{"formula": "La2Cu2As3O", "sg": "P21/m", "xc": "r2SCAN", "remark": "metallic, and in good metals electrons carry most of the heat", "bulk over shear modulus": 2.51, "longitudinal sound speed [km/s]": 4.31, "transverse sound speed [km/s]": 2.20, "mean sound speed [km/s]": 2.47, "Debye temperature [K]": 272, "minimum lattice thermal conductivity [W/(m K)]": 0.67}